Computed values

At the HSE06 on r2SCAN geometries level, an O atom (bonded to 1 In, 1 Ga and 1 Zn; 2.54 Å from the defect) at an O vacancy (charge +2; the missing O was bonded to 2 In and 1 Ga; nearest metals In at 2.2 Å, Ga at 2.3 Å, In at 2.4 Å, In at 3.3 Å and Ga at 3.6 Å) in amorphous InGaZnO4 of low density (5.53 g/cm³) (remark: such values missed their lab check; a learned potential made the glass) shows a quadrupole coupling C_Q of ¹⁷O of 4.25 MHz.